Simulation summary

When monoclinic BaCu10P4 [C2/m, no. 12] is calculated with r2SCAN, the shear modulus G is 41.3 GPa, the tensile modulus is 109 GPa, the Poisson's ratio σ is 0.33, the density is 6.96 g/cm^3, the modulus of hydrostatic compression is 103 GPa and the universal anisotropic index is 0.38.

When tetragonal ordered Ca4As2.5P0.5 [I-4, no. 82] is calculated with r2SCAN+rVV10, the shear modulus G is 26.8 GPa, the tensile modulus is 68.5 GPa, the Poisson's ratio σ is 0.28, the density is 3.48 g/cm^3, the modulus of hydrostatic compression is 51.1 GPa and the universal anisotropic index is 0.47.

When La4Sb2AsP [P2/m] is calculated with r2SCAN+rVV10, the shear modulus G is 38.6 GPa, the tensile modulus is 96.7 GPa, the Poisson's ratio σ is 0.25, the density is 5.96 g/cm^3, the modulus of hydrostatic compression is 65.1 GPa and the universal anisotropic index is 1.1.

When cubic Ba2MgIrO6 [Fm-3m, no. 225] is calculated with r2SCAN, the shear modulus G is 80.3 GPa, the tensile modulus is 201 GPa, the Poisson's ratio σ is 0.25, the density is 7.39 g/cm^3, the modulus of hydrostatic compression is 134 GPa and the universal anisotropic index is 0.13.

We ran r2SCAN on hexagonal Ta4GaC2S [P-6m2, no. 187] and found that its shear modulus G is 113 GPa, its tensile modulus is 287 GPa, its Poisson's ratio σ is 0.27, its density is 12.7 g/cm^3, its modulus of hydrostatic compression is 207 GPa and its universal anisotropic index is 0.61.

We ran r2SCAN on BaAl4 [I4/mmm] and found that its shear modulus G is 37.1 GPa, its tensile modulus is 90.7 GPa, its Poisson's ratio σ is 0.22, its density is 3.45 g/cm^3, its modulus of hydrostatic compression is 54.0 GPa and its universal anisotropic index is 0.03. Measurements on it find a density of 3.54 g/cm³ (X-ray density).

When cubic Tl3VSe4 [I-43m, no. 217] is calculated with r2SCAN+rVV10, the shear modulus G is 8.8 GPa, the tensile modulus is 24.0 GPa, the Poisson's ratio σ is 0.36, the density is 7.05 g/cm^3, the modulus of hydrostatic compression is 27.8 GPa and the universal anisotropic index is 2.2.

When tetragonal BaRu4B4 [P4_2/n, no. 86] is calculated with r2SCAN, the shear modulus G is 89.5 GPa, the tensile modulus is 235 GPa, the Poisson's ratio σ is 0.31, the density is 8.25 g/cm^3, the modulus of hydrostatic compression is 207 GPa and the universal anisotropic index is 0.30.

When tetragonal Mn2Co2IrPdAl2 [P-4m2, no. 115] is calculated with r2SCAN, the shear modulus G is 93.4 GPa, the tensile modulus is 239 GPa, the Poisson's ratio σ is 0.28, the density is 9.32 g/cm^3, the modulus of hydrostatic compression is 180 GPa and the universal anisotropic index is 0.91.

When orthorhombic Fe3Ni3Pd2 [Pmmm, no. 47] is calculated with r2SCAN, the shear modulus G is 81.7 GPa, the tensile modulus is 214 GPa, the Poisson's ratio σ is 0.31, the density is 9.39 g/cm^3, the modulus of hydrostatic compression is 188 GPa and the universal anisotropic index is 0.90.

We ran r2SCAN on tetragonal LaInGe2 [P4/mmm, no. 123] and found that its shear modulus G is 36.7 GPa, its tensile modulus is 93.1 GPa, its Poisson's ratio σ is 0.27, its density is 7.04 g/cm^3, its modulus of hydrostatic compression is 67.2 GPa and its universal anisotropic index is 0.12.

When tetragonal Rh12Ir3Pt [P4/mmm, no. 123] is calculated with r2SCAN, the shear modulus G is 170 GPa, the tensile modulus is 429 GPa, the Poisson's ratio σ is 0.26, the density is 15 g/cm^3, the modulus of hydrostatic compression is 300 GPa and the universal anisotropic index is 0.23.

When orthorhombic Ca11InSb9 [Iba2, no. 45] is calculated with r2SCAN+rVV10, the shear modulus G is 26.5 GPa, the tensile modulus is 65.4 GPa, the Poisson's ratio σ is 0.24, the density is 4.43 g/cm^3, the modulus of hydrostatic compression is 41.0 GPa and the universal anisotropic index is 0.11. When it is measured, the density is 4.38 g/cm³ (orthorhombic, calculated from X-ray cell).

When rhombohedral CrMoO3 [R-3, no. 148] is calculated with r2SCAN+U, the shear modulus G is 89.8 GPa, the tensile modulus is 236 GPa, the Poisson's ratio σ is 0.32, the density is 6.02 g/cm^3, the modulus of hydrostatic compression is 213 GPa and the universal anisotropic index is 1.0.

When tetragonal SrMg2Hf2O7 [I4/mmm, no. 139] is calculated with r2SCAN, the shear modulus G is 96.7 GPa, the tensile modulus is 242 GPa, the Poisson's ratio σ is 0.25, the density is 6.74 g/cm^3, the modulus of hydrostatic compression is 159 GPa and the universal anisotropic index is 0.23.

We ran r2SCAN+rVV10 on orthorhombic HgSnSe [Cmcm, no. 63] and found that its shear modulus G is 11.9 GPa, its tensile modulus is 31.1 GPa, its Poisson's ratio σ is 0.31, its density is 8.09 g/cm^3, its modulus of hydrostatic compression is 24.6 GPa and its universal anisotropic index is 3.7.

We ran r2SCAN on foordite tin niobate and found that its shear modulus G is 58.8 GPa, its tensile modulus is 150 GPa, its Poisson's ratio σ is 0.28, its density is 5.67 g/cm^3, its modulus of hydrostatic compression is 107 GPa and its universal anisotropic index is 0.52.

When orthorhombic Sr3Ag3Au2 [Cmcm, no. 63] is calculated with r2SCAN, the shear modulus G is 17.3 GPa, the tensile modulus is 45.2 GPa, the Poisson's ratio σ is 0.30, the density is 7.60 g/cm^3, the modulus of hydrostatic compression is 37.5 GPa and the universal anisotropic index is 0.24.

We ran r2SCAN on hexagonal SrFe6Ge6 [P6/mmm, no. 191] and found that its shear modulus G is 74.6 GPa, its tensile modulus is 183 GPa, its Poisson's ratio σ is 0.23, its density is 7.44 g/cm^3, its modulus of hydrostatic compression is 112 GPa and its universal anisotropic index is 0.31.

When cubic Mn2RuSi [F-43m, no. 216] is calculated with r2SCAN, the shear modulus G is 58.2 GPa, the tensile modulus is 155 GPa, the Poisson's ratio σ is 0.33, the density is 7.81 g/cm^3, the modulus of hydrostatic compression is 150 GPa and the universal anisotropic index is 6.2.

We ran r2SCAN on rhombohedral Y5Fe2B6 [R-3m, no. 166] and found that its shear modulus G is 68.3 GPa, its tensile modulus is 161 GPa, its Poisson's ratio σ is 0.18, its density is 5.11 g/cm^3, its modulus of hydrostatic compression is 78.5 GPa and its universal anisotropic index is 0.86.

We ran r2SCAN on YScPd2Al4 [Amm2] and found that its shear modulus G is 57.0 GPa, its tensile modulus is 145 GPa, its Poisson's ratio σ is 0.27, its density is 5.21 g/cm^3, its modulus of hydrostatic compression is 104 GPa and its universal anisotropic index is 0.58.

We ran r2SCAN+rVV10 on triclinic C12H32N2O20P4Sn6 [P-1, no. 2] and found that its shear modulus G is 13.5 GPa, its tensile modulus is 34.4 GPa, its Poisson's ratio σ is 0.27, its density is 2.90 g/cm^3, its modulus of hydrostatic compression is 23.1 GPa and its universal anisotropic index is 1.6.

When NiPtTaO6 [P42nm] is calculated with r2SCAN+U, the shear modulus G is 79.0 GPa, the tensile modulus is 210 GPa, the Poisson's ratio σ is 0.33, the density is 8.89 g/cm^3, the modulus of hydrostatic compression is 203 GPa and the universal anisotropic index is 2.0.

We ran r2SCAN on monoclinic LuYO2(O2) [Cm, no. 8] and found that its shear modulus G is 68.5 GPa, its tensile modulus is 181 GPa, its Poisson's ratio σ is 0.32, its density is 7.26 g/cm^3, its modulus of hydrostatic compression is 164 GPa and its universal anisotropic index is 1.1.

When orthorhombic Ca4PdGa3 [Pmm2, no. 25] is calculated with r2SCAN, the shear modulus G is 20.7 GPa, the tensile modulus is 53.2 GPa, the Poisson's ratio σ is 0.28, the density is 3.86 g/cm^3, the modulus of hydrostatic compression is 39.7 GPa and the universal anisotropic index is 1.4.

We ran r2SCAN on monoclinic MnTiVSe2S2 [Cm, no. 8] and found that its shear modulus G is 39.1 GPa, its tensile modulus is 97.1 GPa, its Poisson's ratio σ is 0.24, its density is 4.64 g/cm^3, its modulus of hydrostatic compression is 62.1 GPa and its universal anisotropic index is 0.19.

We ran r2SCAN on orthorhombic Ti3NiIr2In2Al [Amm2, no. 38] and found that its shear modulus G is 81.3 GPa, its tensile modulus is 210 GPa, its Poisson's ratio σ is 0.29, its density is 9.79 g/cm^3, its modulus of hydrostatic compression is 165 GPa and its universal anisotropic index is 0.13.

When monoclinic Sr2Bi2O5 [P2_1/m, no. 11] is calculated with r2SCAN, the shear modulus G is 28.4 GPa, the tensile modulus is 71.5 GPa, the Poisson's ratio σ is 0.26, the density is 6.55 g/cm^3, the modulus of hydrostatic compression is 46.5 GPa and the universal anisotropic index is 0.59. As measured, Sr2Bi2O5 (phase not stated) has a density of 6.628 g/cm³ (from XRD lattice parameters).

We ran r2SCAN on rhombohedral Sc2CrZrS6 [R3, no. 146] and found that its shear modulus G is 28.6 GPa, its tensile modulus is 76.9 GPa, its Poisson's ratio σ is 0.35, its density is 3.44 g/cm^3, its modulus of hydrostatic compression is 82.9 GPa and its universal anisotropic index is 0.60.

When rhombohedral KTiS2 [R3m, no. 160] is calculated with r2SCAN, the shear modulus G is 36.8 GPa, the tensile modulus is 91.3 GPa, the Poisson's ratio σ is 0.24, the density is 2.98 g/cm^3, the modulus of hydrostatic compression is 58.2 GPa and the universal anisotropic index is 0.07.

When Ti6Zn5Al [Cmmm] is calculated with r2SCAN, the shear modulus G is 35.3 GPa, the tensile modulus is 96.8 GPa, the Poisson's ratio σ is 0.37, the density is 5.77 g/cm^3, the modulus of hydrostatic compression is 124 GPa and the universal anisotropic index is 50.